DFT results

With r2SCAN+rVV10, we obtain for the reaction O-H* + BF3 → O-BF2* + HF (first ligand exchange) on hydroxylated α-Al$_2$O$_3$ (0001) with a bridging OH density of 15.3 nm⁻² (in-plane supercell area of 1.37 nm²) an energy of the slab's highest occupied state with respect to vacuum prior to reaction of -5.57 eV, an energy of the slab's lowest unoccupied state relative to the vacuum level before reaction of -0.59 eV, a highest occupied level of the slab relative to the vacuum level after the reaction and removal of any gaseous product of -6.03 eV and an E$_{LUMO}$ of the reacted slab vs. vacuum (any gas-phase product removed) of -0.81 eV.
With r2SCAN+rVV10, we obtain for the reaction N-H* + Zr(OMe)4 → N-Zr(OMe)3* + MeOH (first ligand exchange) on β-Si3N4(0001) with 6.0 NH2 and 6.0 NH per nm² (1.50 nm² cell) an energy of the slab's highest occupied state with respect to vacuum prior to reaction of -4.24 eV, an energy of the slab's lowest unoccupied state relative to the vacuum level before reaction of -0.54 eV and a change in outward dipole moment per cell from the initial surface to the transition state of -0.08 e Å.
Calculations on the reaction O-H* + [Cu(iPr-amd)]2 → O-Cu2(iPr-amd)* + HiPr-amd (first ligand exchange; iPr-amd = N,N'-diisopropylacetamidinato) on α-cristobalite SiO2(101) with 4.9 single silanols per nm² (1.63 nm² cell) with r2SCAN+rVV10 yield a highest occupied level of the slab relative to the vacuum level after the reaction and removal of any gaseous product of -4.38 eV, an E$_{LUMO}$ of the reacted slab vs. vacuum (any gas-phase product removed) of -0.95 eV and a Δμ$_z$ per cell (z outward, surface after the step minus surface before, any gaseous product removed) of 0.69 e Å.